Calculated properties

| Formula | Space group | Theory | Result |
|---|---|---|---|
| TlFeScCl6 | C2 | r²SCAN+U+rVV10 | Tl 6s electron count per atom (filled states) 2.0; occupied Tl 6s band centre relative to the VBM -3.17 eV; Tl 6p electron count per atom (filled states) 0.7; Fe 3d electron count per atom (filled states) 6.2; occupied Fe 3d band centre relative to the VBM -3.45 eV; Sc 3d electron count per atom (filled states) 1.5 |
| SrAg6P2 | P4/mmm | r²SCAN | formation enthalpy -0.27 eV per atom |